Computed values

1. InAlSc$_{4}$N$_{6}$ [C2/m]: DFT (PBEsol) ΔE$_{f}$ -1.5 eV/atom
2. GaBP2 [P3m1], (11-20) surface, 7.1 Å film: PET-MAD-S 1.6 (machine-learned potential) specific surface energy 0.7 J/m²